Calculated properties

With PBEsol, we obtain for Ta4WN4Cl4 (P3m1) (at 6 GPa) a near-Fermi-level density of states (DOS, window half-width ≈ 0.4 eV) of 0.471 states/eV per atom.